With r2SCAN, we obtain for ScZr3N (No. 221) a net magnetization of 0.00 μB per atom.